Computed values

With WC, we obtain for TiVO4 [I-4m2] (starting from the F222 structure) a net magnetic moment of 0.16 μB/atom.